r2SCAN meta-GGA gives Au3Zn (I41/acd) an incompressibility of 144 GPa. r2SCAN meta-GGA gives Mg6Ir2Cu (P-3m1) a N(E_F) of 0.41 per eV per atom. r2SCAN meta-GGA gives Na2YAcF8 (I-4m2) a 2p orbital population per F atom (occupied states) of 5.6 and a F 2p-band center vs. VBM (occupied states) of -1.20 eV. r2SCAN meta-GGA predicts that NiCrB (No. 12) has a reflectance at 450 nm of 55 %, a reflectance at 550 nm of 57 %, a reflectance at 633 nm of 62 % and a reflectance at 650 nm of 62 %.